Computed values

[DFT-r2SCAN] BaGaAlS4 (P4/nbm): a-axis lattice constant = 7.816 Å, length of lattice vector c = 5.951 Å